Cr2GeMnS6 in R3, P_S (site 2 of 2), on 1 of 18 sublattice sites; HSE06; net spin magnetization integrated over the cell: 28.08 μ_B; largest atomic spin magnetic moment: 3.764 μ_B
BaGa4O7 in C2/c, neutral Ga vacancy (site 2 of 2), 24-atom cell; r2SCAN; net spin magnetization integrated over the cell: 3 μ_B; largest atomic spin magnetic moment: 0.809 μ_B